Simulation summary

* a-InGaZnO4 obtained at a quenching rate of 270 K ps⁻¹, O atom (bonded to 1 In and 3 Zn; to 1 In, 1 Ga and 2 Zn without the defect; 2.25 Å from the defect) at an O vacancy (charge +2; the missing O was bonded to 1 In, 1 Ga and 2 Zn; nearest metals Zn at 1.6 Å, In at 2.3 Å, Zn at 2.3 Å, Ga at 2.7 Å and In at 3.4 Å): r2SCAN (remark: not checked against measurements; a learned potential made the glass; without the cell's charged background, about 0.2 eV higher per unit of positive charge; with the core hole its sign may differ) initial-state contribution to the O 1s binding energy shift from the average over O atoms in the defect-free film 0.16 eV, initial-state oxygen 1s core-electron binding energy minus that of the same atom without the defect -0.17 eV
* a-InGaZnO (In:Ga:Zn = 4:2:3), O atom (bonded to 2 In, 1 Ga and 1 Zn; 3.38 Å from the defect) at an O vacancy holding one H (charge +1; as H on metal; the missing O was bonded to 3 In; nearest metals In at 2.1 Å, In at 2.2 Å, In at 2.4 Å, In at 3.1 Å and In at 3.2 Å): r2SCAN (remark: not checked against measurements; a learned potential made the glass; without the cell's charged background, about 0.2 eV higher per unit of positive charge; with the core hole its sign may differ) initial-state contribution to the O 1s binding energy shift from the average over O atoms in the defect-free film -0.07 eV, initial-state oxygen 1s core-electron binding energy minus that of the same atom without the defect 0.17 eV
* amorphous In-Ga-Zn oxide (In:Ga:Zn = 3:2:1), O atom (bonded to 1 In, 2 Ga and 1 Zn; 1.85 Å from the defect) at interstitial H (charge -1; as a hydroxyl; nearest metals Zn at 2.3 Å, Ga at 2.5 Å, In at 2.7 Å, In at 2.7 Å and In at 2.7 Å): r2SCAN (remark: not checked against measurements; a learned potential made the glass; it may ionize in a larger cell; metals trap two of the electrons, and in HSE06 such forms are almost never as stable as charge +1; includes a lasting rearrangement of the glass; without the cell's charged background, about 0.2 eV higher per unit of positive charge; with the core hole its sign may differ) initial-state contribution to the O 1s binding energy shift from the average over O atoms in the defect-free film 0.08 eV, initial-state oxygen 1s core-electron binding energy minus that of the same atom without the defect -0.06 eV
* amorphous In-Ga-Zn oxide (In:Ga:Zn = 5:1:6), O atom (neighbours Zn at 1.87 Å (which has 4 O), In at 2.03 Å (5 O), In at 2.14 Å (6 O); 2.9 Å from the defect) at an O vacancy (charge +2; the missing O was bonded to 2 In and 1 Ga; nearest metals In at 2.2 Å, Ga at 2.5 Å, Zn at 3.2 Å, Zn at 3.3 Å and In at 3.3 Å): r2SCAN (remark: not checked against measurements; a learned potential made the glass; includes a lasting rearrangement of the glass; without the cell's charged background, about 0.2 eV higher per unit of positive charge; with the core hole its sign may differ) initial-state contribution to the O 1s binding energy shift from the average over O atoms in the defect-free film -0.17 eV, initial-state oxygen 1s core-electron binding energy minus that of the same atom without the defect -0.52 eV
* a-HfO2/a-InGaZnO4 stack, model's only O atom bonded to two Hf and two Zn in the amorphous HfO2 in a stack: PBEsol on HSE06 geometries (remark: atoms' shifts narrowly missed their lab check; one small model of the interface; the band offset between the layers probably has the wrong sign) O 1s binding energy shift without final-state screening, with zero at the mean line inside the amorphous InGaZnO4 film -0.28 eV
* a-InGaZnO (In:Ga:Zn = 2:1:3), O atom (bonded to 1 In, 1 Ga and 2 Zn; to 1 Ga and 2 Zn without the defect; 3.42 Å from the defect) at an O vacancy (charge 0; the missing O was bonded to 1 In, 1 Ga and 2 Zn; nearest metals Zn at 1.7 Å, In at 1.7 Å, Ga at 2.0 Å, Zn at 2.4 Å and Zn at 3.5 Å): r2SCAN (remark: not checked against measurements; a learned potential made the glass; it may ionize in a larger cell; includes a lasting rearrangement of the glass; with the core hole its sign may differ) initial-state contribution to the O 1s binding energy shift from the average over O atoms in the defect-free film 0.27 eV, initial-state oxygen 1s core-electron binding energy minus that of the same atom without the defect -0.09 eV
* amorphous In-Zn-O with In:Zn = 1:5, O atom (bonded to 2 In and 2 Zn; 3.42 Å from the defect) at an O vacancy (charge 0; the missing O was bonded to 3 In; nearest metals In at 1.8 Å, In at 1.9 Å, In at 2.3 Å, Zn at 3.1 Å and Zn at 3.2 Å): r2SCAN (remark: not checked against measurements; a learned potential made the glass; with the core hole its sign may differ) initial-state contribution to the O 1s binding energy shift from the average over O atoms in the defect-free film -0.08 eV, initial-state oxygen 1s core-electron binding energy minus that of the same atom without the defect 0.02 eV
* a-InGaZnO (In:Ga:Zn = 3:1:2), O atom (bonded to 1 In, 1 Ga and 1 Zn; 3.35 Å from the defect) at interstitial H (charge -1; as a hydroxyl; nearest metals Ga at 2.4 Å, In at 2.6 Å, In at 2.7 Å, Zn at 3.3 Å and In at 3.6 Å): r2SCAN (remark: not checked against measurements; a learned potential made the glass; it may ionize in a larger cell; metals trap two of the electrons, and in HSE06 such forms are almost never as stable as charge +1; without the cell's charged background, about 0.2 eV higher per unit of positive charge; with the core hole its sign may differ) initial-state contribution to the O 1s binding energy shift from the average over O atoms in the defect-free film -0.20 eV, initial-state oxygen 1s core-electron binding energy minus that of the same atom without the defect -0.02 eV
* amorphous In-Ga-Zn oxide (In:Ga:Zn = 2:1:1), O atom (bonded to 2 In, 1 Ga and 1 Zn; 3.60 Å from the defect) at an O vacancy (charge +2; the missing O was bonded to 2 In, 1 Ga and 1 Zn; nearest metals Zn at 2.2 Å, Ga at 2.4 Å, In at 2.4 Å, In at 2.6 Å and Zn at 3.5 Å): r2SCAN (remark: not checked against measurements; a learned potential made the glass; without the cell's charged background, about 0.2 eV higher per unit of positive charge; with the core hole its sign may differ) initial-state contribution to the O 1s binding energy shift from the average over O atoms in the defect-free film 0.00 eV, initial-state oxygen 1s core-electron binding energy minus that of the same atom without the defect 0.00 eV
* amorphous Ga-Zn-O with Ga:Zn = 5:1, O atom (bonded to 2 Ga and 1 Zn; 2.63 Å from the defect) at interstitial H (charge -1; as a hydroxyl; nearest metals Ga at 2.4 Å, Ga at 2.6 Å, Ga at 2.6 Å, Ga at 2.8 Å and Zn at 2.8 Å): r2SCAN (remark: not checked against measurements; a learned potential made the glass; it may ionize in a larger cell; metals trap two of the electrons, and in HSE06 such forms are almost never as stable as charge +1; includes a lasting rearrangement of the glass; without the cell's charged background, about 0.2 eV higher per unit of positive charge; with the core hole its sign may differ) initial-state contribution to the O 1s binding energy shift from the average over O atoms in the defect-free film -0.02 eV, initial-state oxygen 1s core-electron binding energy minus that of the same atom without the defect 0.11 eV
* a-InGaZnO (In:Ga:Zn = 3:1:1), O atom (bonded to 3 In and 1 Ga; 2.84 Å from the defect) at interstitial H (charge -1; as a hydroxyl; nearest metals Zn at 2.3 Å, Zn at 2.5 Å, In at 2.5 Å, In at 2.8 Å and Ga at 3.0 Å): r2SCAN (remark: not checked against measurements; a learned potential made the glass; metals trap two of the electrons, and in HSE06 such forms are almost never as stable as charge +1; includes a lasting rearrangement of the glass; without the cell's charged background, about 0.2 eV higher per unit of positive charge; with the core hole its sign may differ) initial-state contribution to the O 1s binding energy shift from the average over O atoms in the defect-free film 0.95 eV, initial-state oxygen 1s core-electron binding energy minus that of the same atom without the defect 0.09 eV
* a-InGaZnO (In:Ga:Zn = 1:2:1), O atom (bonded to 1 In and 2 Ga; 3.59 Å from the defect) at interstitial H (charge +1; as a hydroxyl; nearest metals Zn at 2.4 Å, Ga at 2.4 Å, In at 2.4 Å, Ga at 2.8 Å and In at 2.8 Å): r2SCAN (remark: not checked against measurements; a learned potential made the glass; without the cell's charged background, about 0.2 eV higher per unit of positive charge; with the core hole its sign may differ) initial-state contribution to the O 1s binding energy shift from the average over O atoms in the defect-free film 0.10 eV, initial-state oxygen 1s core-electron binding energy minus that of the same atom without the defect 0.29 eV
* amorphous In-Zn-O with In:Zn = 2:1, O atom (bonded to 2 In and 1 Zn; 3.60 Å from the defect) at an O vacancy (charge +2; the missing O was bonded to 3 In and 1 Zn; nearest metals In at 2.1 Å, In at 2.2 Å, Zn at 2.3 Å, In at 2.7 Å and Zn at 3.2 Å): r2SCAN (remark: not checked against measurements; a learned potential made the glass; includes a lasting rearrangement of the glass; without the cell's charged background, about 0.2 eV higher per unit of positive charge; with the core hole its sign may differ) initial-state contribution to the O 1s binding energy shift from the average over O atoms in the defect-free film 0.31 eV, initial-state oxygen 1s core-electron binding energy minus that of the same atom without the defect 0.20 eV
* amorphous In-Zn-O with In:Zn = 5:1, O atom (of a hydroxyl; neighbours In at 2.10 Å (which has 5 O), In at 2.23 Å (5 O), In at 2.30 Å (5 O); H at 0.974 Å; 0.97 Å from the defect) at interstitial H (charge -1; as a hydroxyl; nearest metals In at 2.4 Å, In at 2.7 Å, In at 2.7 Å, In at 2.7 Å and In at 2.8 Å): r2SCAN (remark: not checked against measurements; a learned potential made the glass; it may ionize in a larger cell; metals trap two of the electrons, and in HSE06 such forms are almost never as stable as charge +1; without the cell's charged background, about 0.2 eV higher per unit of positive charge; with the core hole its sign may differ) initial-state contribution to the O 1s binding energy shift from the average over O atoms in the defect-free film 0.65 eV, initial-state oxygen 1s core-electron binding energy minus that of the same atom without the defect 0.60 eV
* a-InGaZnO (In:Ga:Zn = 1:3:6), O atom (bonded to 1 Ga and 3 Zn; 1.67 Å from the defect) at an O vacancy holding two H (charge +2; as one H on metal and a hydroxyl; the missing O was bonded to 1 Ga and 3 Zn; nearest metals Ga at 1.7 Å, Zn at 2.0 Å, Zn at 2.1 Å, Zn at 2.4 Å and Ga at 3.3 Å): r2SCAN (remark: not checked against measurements; a learned potential made the glass; includes a lasting rearrangement of the glass; without the cell's charged background, about 0.2 eV higher per unit of positive charge; with the core hole its sign may differ) initial-state contribution to the O 1s binding energy shift from the average over O atoms in the defect-free film 1.26 eV, initial-state oxygen 1s core-electron binding energy minus that of the same atom without the defect 1.17 eV
* a-In2O3, O atom (bonded to 3 In; 3.24 Å from the defect) at an O vacancy (charge +2; the missing O was bonded to 4 In; nearest metals In at 2.2 Å, In at 2.5 Å, In at 2.9 Å, In at 3.0 Å and In at 3.6 Å): r2SCAN (remark: not checked against measurements; a learned potential made the glass; without the cell's charged background, about 0.2 eV higher per unit of positive charge; with the core hole its sign may differ) initial-state contribution to the O 1s binding energy shift from the average over O atoms in the defect-free film -0.34 eV, initial-state oxygen 1s core-electron binding energy minus that of the same atom without the defect -0.06 eV
* amorphous In-Ga-Zn oxide (In:Ga:Zn = 1:3:2), O atom (bonded to 2 Ga and 1 Zn; 2.78 Å from the defect) at interstitial H (charge -1; as H on metal; nearest metals Zn at 1.6 Å, In at 2.1 Å, Ga at 2.4 Å, Ga at 3.1 Å and Ga at 3.2 Å): r2SCAN (remark: not checked against measurements; a learned potential made the glass; usually not the lowest form at this charge; includes a lasting rearrangement of the glass; without the cell's charged background, about 0.2 eV higher per unit of positive charge; with the core hole its sign may differ) initial-state contribution to the O 1s binding energy shift from the average over O atoms in the defect-free film 0.29 eV, initial-state oxygen 1s core-electron binding energy minus that of the same atom without the defect -0.13 eV
* a-InGaZnO (In:Ga:Zn = 2:1:2), O atom (bonded to 2 In and 2 Ga; 2.72 Å from the defect) at an O vacancy holding one H (charge -1; as H on metal; the missing O was bonded to 1 In, 1 Ga and 2 Zn; nearest metals Ga at 1.5 Å, In at 1.9 Å, Zn at 2.2 Å, In at 3.0 Å and In at 3.6 Å): r2SCAN (remark: not checked against measurements; a learned potential made the glass; metals trap two of the electrons, and in HSE06 such forms are almost never as stable as charge +1; without the cell's charged background, about 0.2 eV higher per unit of positive charge; with the core hole its sign may differ) initial-state contribution to the O 1s binding energy shift from the average over O atoms in the defect-free film 0.13 eV, initial-state oxygen 1s core-electron binding energy minus that of the same atom without the defect 0.04 eV
* amorphous In-Zn oxide (In:Zn = 1:1), O atom (bonded to 4 In; 2.35 Å from the defect) at an O vacancy (charge 0; the missing O was bonded to 4 In; nearest metals In at 1.9 Å, In at 2.1 Å, In at 2.2 Å, In at 2.4 Å and Zn at 3.5 Å): r2SCAN (remark: not checked against measurements; a learned potential made the glass; it may ionize in a larger cell; with the core hole its sign may differ) initial-state contribution to the O 1s binding energy shift from the average over O atoms in the defect-free film 0.37 eV, initial-state oxygen 1s core-electron binding energy minus that of the same atom without the defect 0.22 eV
* amorphous In-Ga-Zn oxide (In:Ga:Zn = 2:2:1), O atom (bonded to 1 In, 2 Ga and 1 Zn; 3.35 Å from the defect) at interstitial H (charge +1; as a hydroxyl; nearest metals In at 2.6 Å, Ga at 2.6 Å, In at 2.7 Å, Ga at 2.7 Å and Ga at 3.0 Å): r2SCAN (remark: not checked against measurements; a learned potential made the glass; without the cell's charged background, about 0.2 eV higher per unit of positive charge; with the core hole its sign may differ) initial-state contribution to the O 1s binding energy shift from the average over O atoms in the defect-free film 0.46 eV, initial-state oxygen 1s core-electron binding energy minus that of the same atom without the defect 0.38 eV
* amorphous Ga-Zn-O with Ga:Zn = 2:1, O atom (bonded to 3 Ga; 2.47 Å from the defect) at interstitial H (charge -1; as H on metal; nearest metals Ga at 1.6 Å, Ga at 1.9 Å, Ga at 2.6 Å, Zn at 2.7 Å and Zn at 3.2 Å): r2SCAN (remark: not checked against measurements; a learned potential made the glass; usually not the lowest form at this charge; without the cell's charged background, about 0.2 eV higher per unit of positive charge; with the core hole its sign may differ) initial-state contribution to the O 1s binding energy shift from the average over O atoms in the defect-free film 0.20 eV, initial-state oxygen 1s core-electron binding energy minus that of the same atom without the defect -0.23 eV
* amorphous In-Ga oxide (In:Ga = 3:1), O atom (neighbours Ga at 1.83 Å (which has 4 O), In at 2.11 Å (5 O), In at 2.19 Å (6 O)), defect-free, quenched sample 1: r2SCAN (remark: not checked against measurements; a learned potential made the glass) initial-state contribution to the O 1s binding energy shift from the average over O atoms in the defect-free film 0.50 eV
* amorphous In-Ga-O with In:Ga = 1:1, O atom (bonded to 3 In; 2.68 Å from the defect) at an O vacancy holding one H (charge -1; as H on metal; the missing O was bonded to 2 In and 1 Ga; nearest metals In at 1.8 Å, In at 2.1 Å, Ga at 2.1 Å, In at 3.7 Å and Ga at 3.7 Å): r2SCAN (remark: not checked against measurements; a learned potential made the glass; metals trap two of the electrons, and in HSE06 such forms are almost never as stable as charge +1; without the cell's charged background, about 0.2 eV higher per unit of positive charge; with the core hole its sign may differ) initial-state contribution to the O 1s binding energy shift from the average over O atoms in the defect-free film -0.76 eV, initial-state oxygen 1s core-electron binding energy minus that of the same atom without the defect -0.29 eV
* amorphous Ga-Zn oxide (Ga:Zn = 1:2), O atom (bonded to 1 Ga and 2 Zn; 1.70 Å from the defect) at interstitial H (charge +1; as a hydroxyl; nearest metals Ga at 2.4 Å, Zn at 2.5 Å, Zn at 2.5 Å, Zn at 2.6 Å and Zn at 2.8 Å): r2SCAN (remark: not checked against measurements; a learned potential made the glass; includes a lasting rearrangement of the glass; without the cell's charged background, about 0.2 eV higher per unit of positive charge; with the core hole its sign may differ) initial-state contribution to the O 1s binding energy shift from the average over O atoms in the defect-free film 0.30 eV, initial-state oxygen 1s core-electron binding energy minus that of the same atom without the defect 0.56 eV